At the optB88-vdW level, MgNbTi2 in P4/mmm, No. 123 shows a density of states within about 0.2 eV of the Fermi level of 1.311 states/eV per atom and a mean Fermi velocity of 2.559 10⁵ m/s.
According to PBEsol, N2SiSr in I-42d, No. 122 has a static dielectric constant of 14.7.
At the HSE06+D3(BJ) level, PtTe in R-3m, No. 166 (under biaxial strain of +0.8% in the (0001) plane) shows a density of states within about 0.2 eV of the Fermi level of 0.368 states/eV per atom, a mean Fermi velocity of 10.10 10⁵ m/s, an energy relative to the unstrained cell of 1.536 meV/atom and a mean in-plane stress, positive in tension of 1.378 GPa.
According to vdW-DF3-opt1, Ga3InPSb3 in Pmm2, No. 25 has a volume of 27.8 Å³ per atom.
At the HSE06 level, K2O3Se in P-3m1, No. 164 shows a calculated band gap of 5.75 eV.
According to PBEsol+D3(BJ), Al3GaS4Se4Sr2 in Pm, No. 6 (remark: doubtful: it includes the strain energy of another functional's geometry) has a formation energy of -1.32 eV per atom.
According to PBEsol, Ba2InNa in Immm, No. 71 has a lattice constant a of 6.074 Å, a lattice constant b of 6.070 Å, a lattice constant c of 8.548 Å, a density of 4.347 g/cm³, a mean distance to the nearest neighbour of 3.712 Å and a mean distance from Na to its 8 nearest neighbours of 3.713 Å.
According to r²SCAN, silicon dioxide in I41/amd, No. 141 has a lowest optical phonon at the zone centre (negative if imaginary) of 355.3 cm⁻¹.
According to PET-OMat-S (machine-learned potential), HfAu2 in I4/mmm has a lowest optical phonon at the zone centre (negative if imaginary) of 96.55 cm⁻¹.
According to r²SCAN, Al4SiGe3P4 in Cm (+2% biaxial strain in the (001) plane) has a longest distance from Al to its first shell of neighbours of 2.543 Å and a strain normal to the (001) plane of -1.030 %.
According to HISS, NiAgIn4 in P4/mmm (at 6 GPa) (remark: without LO-TO splitting) has a highest zone-center phonon frequency of 216 cm⁻¹.
According to MACE-MPA-0 (machine-learned potential), 3R-CuO2Sc has a lowest optical phonon at the zone centre (negative if imaginary) of 127.7 cm⁻¹.